Calculated properties

| compound | symmetry | system | theory | remark | E_form (EF at midgap) [eV] |
|---|---|---|---|---|---|
| Ga3O3(PO4) | R3m | V on Ga's site, in the growth that favours it most | r2SCAN with HSE06 band edges | - | -0.18 |
| LiHo3Ge2O8F2 | C2/c | Al_Ge, at the defect's most favorable μ limit | r2SCAN with HSE06 band edges | - | 0.42 |
| Sr3Ga2O6 | I4/mmm | interstitial Ga, in the growth that favours it most | r2SCAN with HSE06 band edges | further charges may be stable | 0.97 |
| SrGeO3 | P-1 | Cl_O, Wyckoff position 2i (0.42, 0.1, 0.84), at the chemical potential limit that most favours the defect | r2SCAN with HSE06 band edges | - | 1.04 |